DFT results

Within r2SCAN+U, La2FeRhO6 in R-3 is found to have a holes' least distance to the next band, among the states near their edge of 0.07 eV, a hole mass in the lightest direction of 2.35 mₑ, a hole mass in the heaviest direction of 2.73 mₑ and a holes' distance to the next band at their edge of 0.18 eV.
beryllium arsenide in I-42d was studied in the Wannier-Mott model (on r2SCAN's masses and permittivity), where its binding energy of the exciton by the Wannier-Mott model equals 0.017 eV and its radius of the exciton by the Wannier-Mott model equals 43.4 Å.
Within r²SCAN, YThC2N in Cm is found to have a density of 7.77 g/cm³, an energy above competing phases of 114 meV/atom, a cohesive energy of 6.92 eV/atom and a states at Fermi level of 0.24 per eV per atom.
Within r2SCAN, from the optical spectrum, PbTaS2 in P6_3/mmc is found to have a plasma energy of the free electrons of 4.74 eV.